According to DFT (PBEsol), a neutral B vacancy in niobium platinum boride (NbPtB) (Cmcm) (30 atoms per supercell) has an electronic DOS in a window of about ±0.4 eV centered on the Fermi energy of 0.460 states/eV per atom.